First-principles data

## ScWGe₂ [Pnma, no. 62]
r²SCAN results
heat of formation: -0.40 eV atom⁻¹

## CuMnRh₂O₅ [P-6m2, no. 187]
r2SCAN+U results
net magnetisation per magnetic atom with non-collinear spins allowed: 0.00 Bohr magnetons

## MgPo [F-43m, no. 216]
HSE06 results
computed band gap Eg: 1.88 eV

## TaReB [Pmma, no. 51]
r²SCAN results
heat of formation: -0.63 eV atom⁻¹

## AlMo₃O₆ [P1, no. 1]
r²SCAN results
largest atomic magnetic moment: 0.50 Bohr magnetons
μ0M: 0.00 T

## K₃V₂O₆ [Cmmm, no. 65]
HSE06 results
largest atomic magnetic moment: 0.67 Bohr magnetons
μ0M: 0.00 T

## BaNdAgTe₃(130) surface [Cmcm, no. 63]
r2SCAN+rVV10 results
γ_surf: 0.49 J m⁻²

## Ti₄Mn₄Al [R-3, no. 148]
PBEsol results
G-modulus: 64 GPa
elastic modulus: 171 GPa

## Zr₂CO₆ [P-1, no. 2]
r2SCAN+rVV10 results
volume: 12.2 Å3/atom

## Ca4Mg3FeSi8O24 [P1]
r2SCAN+U results
computed band gap Eg: 3.45 eV

## Sr2Sc2O5 [Imma]
r²SCAN results
ρ: 4.24 g/cc
cohesive energy Ec: 6.28 eV atom⁻¹

## NbNiSi(001) surface [Pnma, no. 62], non-spin-polarized
r²SCAN results
γ_surf: 2.88 J m⁻²